crystal & case & functional & remark & result \\
\hline
diamond (carbon) & substitutional magnesium impurity complexed with a substitutional sulfur impurity, charge +1, spin 1/2, about C3v symmetry, nucleus: C with 4 C at 1.47 to 1.57 Å, 1.47 Å from the atom with the most spin, mean of 6 alike & r2SCAN on HSE06 geometries & in a test radical the isotropic part was over 25% off the all-electron value & carbon-13 contact hyperfine coupling -8.14 MHz; axial component b of the carbon-13 hyperfine tensor (A∥ = a + 2b) 0.58 MHz \\
zinc-blende silicon carbide & manganese atom occupying a silicon lattice site, 3C polytype, charge -2, spin 5/2, about Td symmetry, nucleus: C with 4 Si at 1.88 to 1.89 Å, 5.66 Å from the atom with the most spin, mean of 4 alike & HSE06 hybrid DFT & - & carbon-13 contact hyperfine coupling 0.44 MHz; axial component b of the carbon-13 hyperfine tensor (A∥ = a + 2b) 0.09 MHz; net spin within the atom's Voronoi cell 0.001 electrons \\